DFT results

InₓAl₁₋ₓAs (x = 0.75)/InAs₁₋ₓPₓ (x = 0.625), pseudomorphic on InAs₀.₃₇₅P₀.₆₂₅(001) / HSE06 + SOC / electron barrier from the first layer into the second: -0.046 eV / hole barrier from the first layer into the second: 0.128 eV / computed first layer's gap: 0.858 eV / computed second layer's gap: 0.940 eV
AlAs₁₋ₓPₓ (x = 0.1875)/GaAs₁₋ₓPₓ (x = 0.4375), pseudomorphic on GaAs(001) / HSE06 + SOC / electron barrier from the first layer into the second: 0.236 eV / hole barrier from the first layer into the second: -0.523 eV / computed first layer's gap: 1.959 eV / computed second layer's gap: 1.672 eV
ZnTe/CdS₁₋ₓSeₓ (x = 0.8125), pseudomorphic on ZnTe(001) / HSE06 + SOC / electron barrier from the first layer into the second: -1.357 eV / hole barrier from the first layer into the second: 0.843 eV / computed first layer's gap: 1.989 eV / computed second layer's gap: 1.474 eV
GaAs₁₋ₓPₓ (x = 0.6875)/AlₓGa₁₋ₓP (x = 0.3125), pseudomorphic on GaP(110) / HSE06 + SOC / electron barrier from the first layer into the second: -0.133 eV / hole barrier from the first layer into the second: 0.466 eV / computed first layer's gap: 1.878 eV / computed second layer's gap: 2.211 eV